Calculated properties

orthorhombic yttrium orthoscandate [Imma], Ba atom occupying an Y lattice site, 1/6 substitution
functional: r2SCAN+rVV10
net spin moment of the cell: 1 μB
largest spin moment on one atom: 0.630 μB

pyrite-type SiN₂, Ru atom occupying a Si lattice site, with 25% ruthenium
functional: r2SCAN
remark: doubtful: the moment doesn't fit the electron count, so bands are partly filled on this k-mesh
computed widest gap near the Fermi level: 2.120 eV
computed gap between filled and empty levels: 0.000 eV

monoclinic zirconium tritelluride [P2₁/m], S atom occupying a Te lattice site (site 1 of 3), 1/24 substitution
functional: rVV10
density of states within about 0.4 eV of the Fermi level: 0.309 states/eV per atom

monoclinic Br5 Ca4 P1 [C2/m]
functional: PBEsol
volume: 30 Å³ per atom

orthorhombic Al4 Ba7 Ge9 [Fmm2], Hg atom occupying an Al lattice site (4-fold site), 1/8 substitution
functional: vdW-DF-cx
density of states within about 0.4 eV of the Fermi level: 0.342 states/eV per atom

trigonal Au4 Ca3 In2 Zn2 [P-3m1], neutral Zn interstitial, calculated in a cell of 33 atoms
functional: AM05
density of states within about 0.4 eV of the Fermi level: 0.436 states/eV per atom

tetragonal Cr1 Cu2 S4 [P-42m], 2D sheet, 3L
functional: r2SCAN+rVV10
mean distance to the nearest neighbour: 2.160 Å
height between the outermost atoms: 12.84 Å
mean spacing of the layers: 5.138 Å

Ti4MoIr5 [P4/mmm], (110) surface, 8.1 Å film
functional: r2SCAN+SOC
work function: 4.4 eV

O1-NiO2 [P-3m1], Pd substituting for Ni, 1 in 18
functional: HSE06+D3(BJ)
remark: doubtful: it includes the strain energy of another functional's geometry
substitution energy: 1.6 eV

monoclinic Au2 In7 Sr3 [C2/m], Sn atom occupying an In lattice site (7-fold site), 1/21 substitution
functional: r2SCAN
density of states within about 0.4 eV of the Fermi level: 0.387 states/eV per atom

tetragonal C1 Hf4 N4 Ti1 [I4/m], neutral N vacancy, calculated in a cell of 30 atoms
functional: PBEsol
density of states within about 0.4 eV of the Fermi level: 0.335 states/eV per atom

tetragonal Ir2 Mn1 Ta1 [P4/mmm]
functional: MS-B86bl
density of states within about 0.4 eV of the Fermi level: 0.659 states/eV per atom
spin polarisation near the Fermi level: -34.04 %
largest spin moment on one atom: 2.349 μB

IrCoZn6 [Pmm2]
functional: PBEsol
volume: 13 Å³ per atom

monoclinic Au1 Br2 Cl1 Rb4 [P2/m]
functional: r2SCAN
shear modulus (Hill average): 6.92 GPa
Young's modulus (Hill average): 17.80 GPa
Poisson's ratio (Hill average): 0.287
longitudinal speed of sound in a polycrystal: 2.475 km/s
transverse speed of sound in a polycrystal: 1.353 km/s
elastic Debye temperature: 131.0 K

tetragonal Cu1 Hf3 [P4/mmm], Zr atom occupying a Hf lattice site (13-fold site), 1/24 substitution
functional: HSEsol
density of states within about 0.4 eV of the Fermi level: 0.678 states/eV per atom

LaTeSe2O [P4/nmm], (101) surface, 7.9 Å film
functional: r2SCAN
ionization potential: 4.3 eV

Y2ZrRh3 [P-3m1], (10-10) surface, 8.2 Å film
functional: HSE06
work function: 2.9 eV

rhombohedral ordered Ga₀.₅Al₀.₅P₀.₁₂₅As₀.₈₇₅ [R3], In atom occupying an Al lattice site (site 2 of 2), 1/8 substitution
functional: r2SCAN
lattice constant a: 9.851 Å
lattice constant c: 12.04 Å
mean distance from the doped site to its 4 nearest neighbours: 2.641 Å
change in volume per atom: 1.323 %

triclinic Hf1 Se2 Te4 V1 Zr1 [P1]
functional: r2SCAN+D3(BJ)
net magnetic moment: 0.2 μB per atom

tetragonal Mo1 N1 Nb1 [P4/nmm], neutral Nb vacancy, 24-atom cell, chemical potentials of the pure elements
functional: HSE06
remark: doubtful: it includes the strain energy of another functional's geometry
formation energy: 3.8 eV

tetragonal K2 Na1 Nb1 Se4 [I-42m]
functional: HISS
computed smallest direct gap: 2.711 eV

rhombohedral Al2 B2 P3 Sb1 [R3m]
functional: HSE06
remark: doubtful: it includes the strain energy of another functional's geometry
formation energy: -0.2 eV per atom

Y25Sb5Se19Cl [C2]
functional: LDA
density of states within about 0.4 eV of the Fermi level: 0.497 states/eV per atom

tetragonal Co2 Cu1 Ti2(101) slab [P4/mbm], d_slab = 10.5 Å
functional: PET-OMat-S (machine-learned potential)
surface energy: 1.9 J/m²